Simulation summary

Formula  Space group  Method  Remark  Total magnetic moment per atom [Bohr magnetons per atom]
NaZn(CO$_3$)(OH)  Pc  r²SCAN+rVV10  -  0.0
Fe$_2$RhAl$_2$  Cmmm  DFT-r2SCAN  the magnetic order is undecided  0.0
MgNiMnF$_6$  C2/m  DFT-PBE  -  0.6
HfHgZn  P6$_3$/mmc  DFT-r2SCAN  -  0.0
TaVC$_2$  I4$_1$/amd  DFT-r2SCAN  -  0.0
Na2ZrCl6  R-3  HSE06+D3  -  0.0
HoTa$_4$C$_5$  C2/m  DFT-PBE  4f moments left out  0.0
Ti$_2$Os$_4$GeAs  P4/mmm  DFT-r2SCAN  -  0.0
ordered Ba$_{0.5}$Ca$_{0.5}$I$_2$  C2/m  r²SCAN+rVV10  -  0.0
Ca$_2$Y$_2$BeN$_4$  I4/mmm  DFT-r2SCAN  -  0.0
BaGeN$_2$  Cmce  r²SCAN+rVV10  -  0.0
orthorhombic beryllium silicon nitride  Pna2$_1$  DFT-r2SCAN  -  0.0